Computed values

r2SCAN predicts that Mg$_{3}$Co$_{7}$B$_{2}$ (R-3m, no. 166) has a volume of 11.9 A^3/atom.

r2SCAN predicts that BaGdO$_{3}$ (Imma, no. 74) has a volume of 16.7 A^3/atom.